Calculated properties

At the r2SCAN level, InGaZnO4 (R3m) with Ti on 4% of the Zn sites (4.9×10²⁰ cm⁻³) (crystal with Ga and Zn in separate layers, periodic array of neutral dopants, at the undoped r2SCAN lattice, no spin-orbit coupling) (remark: not checked against measurements) shows a band center of the lowest Ti d-derived CB state above the valence-band maximum of 3.37 eV, an E_min(Ti d, CB) − E_VBM of 3.35 eV, a top of the lowest Ti d level in the conduction band above the valence band edge of 3.40 eV, a filling of the lowest Ti d level in the conduction band of 0.0 % and a Ti-projected weight of the lowest Ti d state in the conduction band of 74 %.